anyuiite (AuPb2), r2SCAN lattice parameters and atomic positions by r2SCAN+SOC + Boltzmann transport with a constant relaxation time (remark: the same calculation in r2SCAN missed its lab check on Hall coefficients for a constant mean free path) -> weak-field ordinary Hall coefficient at 295 K with the magnetic field along the a axis -1.68 ×10⁻¹⁰ m³/C, normal Hall coefficient at 295 K in a weak magnetic field parallel to c (negative for n-type conduction) 1.01 ×10⁻¹⁰ m³/C, direction-averaged ordinary low-field Hall coefficient R_H at 295 K (negative for electrons) -0.786 ×10⁻¹⁰ m³/C